| compound | symmetry | case | functional | remark | result |
|---|---|---|---|---|---|
| hafnium dioxide (HfO₂) | Pca2₁ | hafnium-site scandium adjacent to an oxygen vacancy defect, charge-state-specific ground-state geometry | HSE | its two charges lie on unlike sites or axes; not checked against measurements | (1−/0) acceptor level above the valence band 4.33 eV; pressure coefficient of ε(0/-1) − E_V -5 meV/GPa; shift per unit pressure of the (0/-1) trap depth measured from the conduction band edge, E_C − E_T 14 meV/GPa |
| zinc-blende gallium(III) arsenide | F-43m | nitrogen interstitial defect, charge +1, Cs symmetry, atom: the defect's N, with 1 Ga and 2 As as neighbours | r²SCAN | the structure may be metastable in r2SCAN | on-site IFC along the stiffest principal axis (rest of the lattice fixed) 22.2 eV/Å²; middle eigenvalue of the on-site force-constant matrix with all other atoms held fixed 19.0 eV/Å²; minimum principal value of the onsite force-constant tensor Φ_ii (all other atoms clamped) 2.34 eV/Å² |
| (0001) face of β-Si₃N₄ bearing 6.0 NH₂ and 6.0 NH per 100 Å² | - | reaction N-H* + Cu(hfac)(vtms) → N-Cu(vtms)* + Hhfac (first ligand exchange; vtms = vinyltrimethylsilane), 1.50 nm² supercell | rev-vdW-DF2//r²SCAN+rVV10 | r2SCAN+rVV10 missed its lab check on barriers; the saddle may be that of another motion | activation energy from the adsorbed state 1.90 eV; relative energy of the TS (separated reactants = 0) 0.80 eV; activation barrier for the reverse reaction, starting from the adsorbed products 0.10 eV; overall kinetic barrier (largest E_later − E_earlier over all pairs of states, counting desorption) 2.33 eV |
| gaseous Si(NEt2)(OMe)3 | - | name: (diethylamino)trimethoxysilane | binary-encounter-Bethe (BEB) theory on G0W0 levels//ωB97X-D3(BJ) | not checked against measurements | total cross section for ionization by electron impact at 70 eV 31.2 Å²; total cross section for ionization by electron impact at 100 eV 30.7 Å²; total cross section for ionization by electron impact at 200 eV 24.8 Å²; total cross section for ionization by electron impact at 500 eV 14.7 Å²; total cross section for ionization by electron impact at 1000 eV 8.96 Å² |
| the gas-phase reaction CF2C(OH)CHC(CF3)OH → CF2CCHC(CF3)O + H2O | - | - | rev-vdW-DF2//PBE0-D3(BJ) | the same calculation in ωB97M-V missed its lab check on main-group barriers | activation enthalpy at 298 K (one step) 153.0 kJ mol⁻¹ |
| the gas-phase ion-pair formation e⁻ + ZnMe(iBu) → Zn(iBu)⁺ + CH3⁻ + e⁻ | - | - | CCSD(T)//ωB97X-D3(BJ) | not checked against measurements | 0 K thermochemical limit for the reaction 9.84 eV |
| amorphous In-Ga-Zn oxide (In:Ga:Zn = 2:1:3) | - | Zn atom (bonded to 4 O; 3.14 Å from the defect) at an O vacancy holding one H (charge -1; as H on metal; the missing O was bonded to 2 In and 1 Ga; nearest metals Ga at 2.0 Å, In at 2.4 Å, In at 2.4 Å, Zn at 3.1 Å and Ga at 3.1 Å) | r²SCAN | not checked against measurements; a learned potential made the glass; it may ionize in a larger cell; metals trap two of the electrons, and in HSE06 such forms are almost never as stable as charge +1; includes a lasting rearrangement of the glass; without the cell's charged background, about 0.2 eV higher per unit of positive charge; with the core hole its sign may differ | Zn 1s BE shift (initial state only) vs. mean Zn BE of the defect-free film -0.07 eV; initial-state Zn 1s core-level shift (CLS) from the same atom's binding energy in the pristine structure -0.01 eV |
| gaseous YH2 | - | name: yttrium dihydride | G0W0@ωB97X-D3(BJ)//ωB97X-D3(BJ) | not checked against measurements | ionisation energy of occupied level 1, counted from the highest, degenerate levels grouped 6.3 eV; ionisation energy of occupied level 2, counted from the highest, degenerate levels grouped 9.4 eV; ionisation energy of occupied level 3, counted from the highest, degenerate levels grouped 10.1 eV; ionisation energy of occupied level 4, counted from the highest, degenerate levels grouped 32.9 eV; ionisation energy of occupied level 5, counted from the highest, degenerate levels grouped 33.4 eV |
| [Ge(C₉H₆NO)(OH)₅]²⁻(aq) | - | octahedral, singlet, ligand bound by 1 phenolic O; ligand, in any protonation state: 8-hydroxyquinolinate | B3LYP-D4/C-PCM with no outer waters | - | maximum harmonic vibrational wavenumber 3820 cm^-1 |
| (101) surface of α-cristobalite SiO₂ with 4.9 Q³ silanols per nm² | - | reaction O-InMe2* + MeOH → O-InMe(OMe)* + CH4 (co-reactant's ligand exchange; following O-H* + InMe3 → O-InMe2* + CH4; the grafted In is bonded to one O and one OH of the surface), 1.63 nm² supercell | transition-state theory on HSE06-D3(BJ)//r²SCAN+rVV10 with a ωB97M-V cluster correction | r2SCAN+rVV10 missed its lab check on barriers | log10(k_f/s⁻¹) at 100 °C starting from the adsorbed pre-reaction complex -3.4; log10(k_f/s⁻¹) at 200 °C starting from the adsorbed pre-reaction complex -0.1; log10(k_f/s⁻¹) at 300 °C starting from the adsorbed pre-reaction complex 2.1; log10(k_f/s⁻¹) at 400 °C starting from the adsorbed pre-reaction complex 3.6 |
| HCOOH* → HCOO* + H* on acac-precovered Ir(211) (1.6 acac/nm²) | - | 1.82 nm² cell, acac: acetylacetonate | harmonic transition-state theory on optB88-vdW//rev-vdW-DF2 | the same calculation in rev-vdW-DF2 missed its lab check on clean surfaces' barriers; the layer rearranges into a lower form than its reference; the layer has a lower arrangement that the search missed; counts from the reactant's rearranged layer; the top may be too high, as its layer is in a higher form than the reactant's; the search may have missed a lower arrangement of the layer | log10 k_fwd (s⁻¹) at 200 °C 11.3; log10 k_fwd (s⁻¹) at 300 °C 11.6; log10 k_fwd (s⁻¹) at 400 °C 11.8; log10 k_b (s⁻¹ per site, unit coverages) at 300 °C 0.6 |
| hydroxylated anatase TiO₂(001) with 4.7 terminal OH/nm² | - | reaction O-TiF3* + H2O → O-TiF2(OH)* + HF (co-reactant's ligand exchange; following O-H* + TiF4 → O-TiF3* + HF; the grafted Ti is bonded to one O and one OH of the surface), 1.28 nm² surface cell | rev-vdW-DF2//r²SCAN+rVV10 | r2SCAN+rVV10 missed its lab check on barriers | activation energy from the adsorbed state 0.74 eV; saddle-point energy relative to the separated reactants 0.16 eV; E_a,rev (from adsorbed products) 0.09 eV; overall kinetic barrier for reaction and desorption (largest cumulative climb between any state and a later one) 1.02 eV |
| antipolar orthorhombic Pbca HfO₂ with a gadolinium cation fraction of 6.25% and a compensating oxygen-vacancy concentration of 1.56% of O sites | - | in-plane cell vectors of the polar phase's (001) plane scaled by -3% biaxial strain, own orientation of lowest energy, one special quasi-random Hf₃₀Gd₂O₆₃ cell | r²SCAN+rVV10 | not checked against measurements; 4f levels left out | theoretical energy gap (counting any defect levels) 4.4 eV |
| silicon carbodiimide nitride (Si₂CN₄) | Aea2 | cobalt interstitial defect | HSE | a lower state may be missing; this method missed its lab check on levels | ZPL energy for hole capture by the 0 charge state 3.63 eV; E_rel (h⁺ capture at q = 0) 2.38 eV; emission maximum assuming radiative hole capture by a center of charge 0 1.24 eV; full width at half maximum of the emission band at room temperature for hole capture at charge 0 1.00 eV |
| ferroelectric Pca2_1 Hf₀.₅Zr₀.₅O₂(001) film sandwiched between Mo(110) electrodes under short-circuit conditions | - | 8 cation planes thick, ordered alloy, bcc Mo strained to fit the film, abrupt single-domain model, polarization counted from cubic fluorite, with Zn in place of all the outermost cations and 1 O removed for each outermost cation at its top interface, polarized away from the top interface | PBEsol with a finer k-mesh on r²SCAN+rVV10 geometries | the same calculation in HSE06 missed its lab check | electron barrier height for polarization directed away from the interface 2.10 eV; electron SBH at the interface on the head side of the polarization vector 1.15 eV; hole SBH at the interface on the tail side of the polarization vector 1.96 eV; hole Schottky barrier height with polarization pointing toward the interface 2.91 eV |
| bare TiN(100) surface with no adsorbates | - | band of the rock of CH3 bonded to Si (the 3rd highest in wavenumber of 3 such; one mode per cell) at the reacting site after the step SiMe3Cl → SiMe3* + Cl*, cell area 1.2 nm² | rev-vdW-DF2 | not checked against measurements; the product may have lower forms | surface-normal component of the infrared intensity per cell 0.0 km/mol |
| In_As in the vicinity of the HfO₂/InAs(001) (In-terminated) interface | - | depth 8.2 Å into InAs from interface 1 (top cation-terminated InAs(001)/HfO₂ interface), bonded to 4 In | HSE | one site in one model; one charge is only metastable; includes a wider rearrangement of the stack; not converged with the cell's size; its depth differs with its charge; this method missed its lab check; includes rebonding | mass-weighted atomic displacement on charge capture or emission, ΔQ (+4/+2) 21.9 amu^½ Å |
| the reaction SiCl3N(C(CH3)(NCH(CH3)2))(CH(CH3)2)* → iPr-amd* + SiCl3* on Co/Si-terminated CoSi2(110) | - | iPr-amd: N,N'-diisopropylacetamidinate | optB88-vdW//rev-vdW-DF2 | the same calculation in rev-vdW-DF2 missed its lab check; a lower, chelated state may have been missed; only an estimate, as no saddle converged | forward barrier E_a,fwd, referenced to the adsorbed reactant 1.03 eV |
| HF-induced Si–Si bond scission in the silicon model cluster SiF₃–SiH₂SiH₃ in the aqueous phase | - | with 3 extra explicit water molecules and 1 M etchant, via an associative route | LC-ωPBE-D3(BJ)/SMD//B3LYP-D4 | this method missed its lab check; the change with temperature is unreliable; B3LYP-D4 and ωB97M-V disagree, so the saddle may be misplaced | log10 k (Eyring, per bond, k in s⁻¹, 80 °C, 1 M etchant) -5.0 |
| Ge | Fd-3m | ordered alloy with Se on 1 of 16 Ge sites, neutral Ge15Se cell of symmetry F-43m, in shear on (111) along [11-2], other stresses relaxed | GGA-PBEsol | - | shear component of the Cauchy stress at an imposed shear strain of 1.4% 0.30 GPa; shear component of the Cauchy stress at an imposed shear strain of 3.5% 0.69 GPa; shear component of the Cauchy stress at an imposed shear strain of 7% 1.16 GPa; shear component of the Cauchy stress at an imposed shear strain of 10.5% 1.58 GPa; shear component of the Cauchy stress at an imposed shear strain of 14% 1.97 GPa; shear component of the Cauchy stress at an imposed shear strain of 17.5% 2.33 GPa |
| diamond cubic silicon | Fd-3m | substitutional tin impurity adjacent to a substitutional zinc impurity, N↑ − N↓ equivalent to 0 μB at q = 0 and 1 μB at q = -1 | HSE | such values missed their lab check | free-to-bound emission linewidth at 0 K (electron capture in charge state 0) 0.12 eV; full width at half maximum of the emission band at 0 K for hole capture at charge -1 0.11 eV |
| Zn and Hf co-doped wurtzite AlN (16.7% and 16.7% of cation sites, respectively) | - | (0001) layer under equibiaxial strain of +1%, one Al₃₂Zn₈Hf₈N₄₈ special quasi-random cell, domain-wall-free polarity inversion through the h-BN-like layered structure | GGA-PBEsol | not checked against measurements | transition-state energy for polarization switching, relative to the initial polar state 224.6 meV per formula unit; relative energy of the reversed state (initial state = 0, dopants not redistributed) -7.7 meV per formula unit; spontaneous polarization P_s (half the switched charge along c) 113.6 μC/cm2 |
| O interstitial near the SiO₂/4H-SiC(11-20) interface | - | in 4H-SiC at 7.4 Å from interface 2, charge-dependent bonding: 1 C + 1 Si (0), 4 Si (-2) | r²SCAN | one site in one model; the same calculation in HSE06 missed its lab check | disproportionation energy U_eff for 2 D^q → D^(q+1) + D^(q−1), q = -1 -1.76 eV |
| bare rutile SnO2(110) | - | ordered monolayer of the amine C12H27N (R-NH2 → RNH2*, R = dodecyl), 4.66 molecules per nm², 2 per cell | rev-vdW-DF2 | this kind of calculation missed its lab check; sensitive to the slab's thickness; such changes were mostly too negative; not every molecule is bonded to the surface | work function shift ΔΦ on coating (vacuum-level step, excluding band bending) -2.37 eV |
| NH₂ adsorbed on Rh(111) already carrying 11.9 O adatoms per square nanometre | - | surface cell area 1.01 nm² | rev-vdW-DF2 | - | adsorbate net charge from Bader charge analysis -0.10 e; adsorption-induced work function change -0.68 eV; highest harmonic vibrational frequency of the adsorbate 3412 cm^-1 |
| bare zinc-blende ZnS(110) | - | surface Zn atom (bonded to 3 S, and to O of the adsorbate; 0.3 Å below the adsorbate-free surface's top heavy atom) beside intact adsorbed MeOH, surface coverage 0.82 nm⁻² | HSE06 ΔSCF on r²SCAN+rVV10 geometries | its lab check passed, but had no case like this | Zn 2p3/2 chemical shift referenced to the substrate's own Zn 2p3/2 line -0.17 eV |
| zinc-blende indium(III) phosphide | - | indium-site platinum, charge-state-specific ground-state geometry | r²SCAN | the spin is unsure | relaxation volume ΔV_rel of the 0 charge state -13.5 Å³; strain derivative of the formation energy in charge state 0 under tensile biaxial strain in the (001) plane 52 meV/%; strain coefficient of the formation energy for uniaxial stress along [110], tension positive, charge state q = 0 26 meV/% |
| the aqueous cleavage of the Ti-O bond of Ti(OH)2F-OTi(OH)3 (a cluster model of TiO2) by H2O2 (keeping its O-O bond) | - | 3 further explicit waters, etchant at 1 mol/L, a path on which the metal first binds the new group | B3LYP-D4/C-PCM | this method missed its lab check; the metal has fewer neighbors than in many solids, so may react far more easily than its film; the metal may hold too few waters; ωB97M-V's barriers on metals are below measured ones; forms with a further bridge, which can be much lower, were left out | rise in G at 25 °C evaluated between the same two points as the ωB97M-V barrier 27.5 kJ mol⁻¹ |
| Si–O bond-breaking reaction in aqueous H₂PO₄⁻ etching of SiGe oxide, modeled by the Si(OH)₃-OGe(OH)₃ cluster | - | with 3 extra explicit water molecules and 1 M etchant, via an associative route | B3LYP-D4/C-PCM | this method missed its lab check | rise in G at 25 °C evaluated between the same two points as the ωB97M-V barrier 69.8 kJ mol⁻¹ |
| a-Ga-Zn-O (cation ratio Ga:Zn = 2:1) | - | Ga atom (bonded to 4 O; 3.33 Å from the defect) at interstitial H (charge -1; as H on metal; nearest metals Ga at 1.5 Å, Ga at 3.3 Å, Zn at 3.3 Å, Ga at 3.3 Å and Ga at 3.4 Å) | r²SCAN | not checked against measurements; a learned potential made the glass; usually not the lowest form at this charge; includes a lasting rearrangement of the glass; without the cell's charged background, about 0.2 eV higher per unit of positive charge; with the core hole its sign may differ | Ga 1s BE shift (initial state only) vs. mean Ga BE of the defect-free film -0.44 eV; initial-state Ga 1s core-level shift (CLS) from the same atom's binding energy in the pristine structure -0.14 eV |
| ZnMgO₂ | Pmc2₁ | magnesium-site silver, ordered phase of the alloy | r²SCAN with HSE06 band edges | less sure for a partly filled d or f shell; the host's gap may be too narrow; this method missed its lab check | (0/1+) donor level above the valence band 1.08 eV; (0/1+) donor level below the conduction band 2.78 eV; (1−/0) acceptor level above the valence band 1.99 eV; (1−/0) acceptor level below the conduction band 1.88 eV |
| amorphous Ga2O3 | - | Ga atom (bonded to 5 O; 3.78 Å from the defect) at an O vacancy (charge 0; the missing O was bonded to 3 Ga; nearest metals Ga at 1.5 Å, Ga at 1.6 Å, Ga at 2.1 Å, Ga at 3.2 Å and Ga at 3.4 Å) | r²SCAN | not checked against measurements; a learned potential made the glass; with the core hole its sign may differ | Ga 1s BE shift (initial state only) vs. mean Ga BE of the defect-free film 0.26 eV; initial-state Ga 1s core-level shift (CLS) from the same atom's binding energy in the pristine structure 0.28 eV |